RuAsP (space group Pmn2_1) ([001] axis strained by -2.25%, remaining dimensions unchanged) was studied in PET-MAD-S 1.6+D3(BJ) (machine-learned potential) (remark: without LO-TO splitting), where its ω_max(Γ) equals 459 cm-1. Ga7P2As5 (space group R3m) was studied in PET-OMat-S (machine-learned potential) (remark: without LO-TO splitting), where its ω_max(Γ) equals 349 cm-1.